Simulation summary

černýite (copper cadmium tin sulfide) by DFT (LDA) → calculated band gap 0.00 eV; vs measured: band gap = 1.24 eV (stannite, 300 K, direct, average or recommended value)
tetragonal Al4FeMn3 (space group P4/mmm, No. 123), under biaxial strain of +3% in the (110) plane, other dimensions fixed by DFT (PBEsol) → calculated band gap 0.00 eV
monoclinic PbSn2GeSe2Te2 (space group Pm, No. 6), (001) biaxial strain, ε = +1.6% by HISS → calculated band gap 0.82 eV
Cs2AgAs (space group Cmcm) by DFT (r2SCAN) → calculated band gap 1.29 eV